Simulation summary

| crystal | symmetry | case | functional | result |
|---|---|---|---|---|
| Ti<sub>10</sub>CdIn | C2/m | -3% [100] uniaxial strain | HSE06 | minimum optical phonon frequency ω<sub>min</sub> at the Γ point (imaginary modes negative) 58.05 cm-1 |
| BaGeF<sub>4</sub> | Amm2 | - | r2SCAN | static dielectric constant 9.8 |
| AlGa<sub>3</sub>N<sub>2</sub>P<sub>2</sub> | P3m1 | with the lattice vectors of AlGa<sub>3</sub>N<sub>2</sub>As<sub>2</sub> | HSE06 | computed bandgap energy 0.00 eV |
| CaO<sub>2</sub> | Immm | - | r2SCAN | minimum optical phonon frequency ω<sub>min</sub> at the Γ point (imaginary modes negative) 235.3 cm-1; average κ<sub>L</sub> at room temperature 13.83 W m⁻¹ K⁻¹; average κ<sub>L</sub> at room temperature (isotopically pure) 13.97 W m⁻¹ K⁻¹ |
| Sr<sub>2</sub>GaO<sub>4</sub> | I4/mmm | - | r2SCAN | minimum optical phonon frequency ω<sub>min</sub> at the Γ point (imaginary modes negative) 112.8 cm-1 |
| Co<sub>3</sub>ZnC | Pm-3m | - | PBEsol | minimum optical phonon frequency ω<sub>min</sub> at the Γ point (imaginary modes negative) 165.8 cm-1 |
| ZrTiTe<sub>4</sub> | P2/m | +2.4% equibiaxial strain in (100) | r2SCAN+rVV10 | electronic DOS in a window of about ±0.2 eV centered on the Fermi energy 0.320 states/eV per atom |
| SrRhZn | P-6m2 | - | AM05 | mean atomic volume 22.5 Å3/atom |
| MgTiPtCu | F-43m | - | PBEsol | elastic stiffness c44 85.69 GPa; isotropically averaged Drude plasma energy 3.919 eV; mean ρ<sub>0</sub> × λ over crystal directions 10.76 10⁻¹⁶ Ω m²; polycrystalline Poisson's ratio ν (Hill average) 0.340; aggregate compressional wave velocity V<sub>P</sub> 4.787 km/s; S-wave velocity of the polycrystalline material 2.355 km/s |
| rhombohedral LaFeO3 | R-3c | -3% uniaxial strain along [0001], other dimensions held | LDA | computed bandgap energy 0.00 eV |
| Sr<sub>2</sub>CaSnTe<sub>3</sub>Se | Pm | - | PBEsol | enthalpy of formation -1.39 eV per atom |
| CsNa<sub>2</sub>Sb | Fm-3m | - | PBEsol | minimum optical phonon frequency ω<sub>min</sub> at the Γ point (imaginary modes negative) 62.33 cm-1; n<sub>e</sub> − n<sub>o</sub> 0.000 |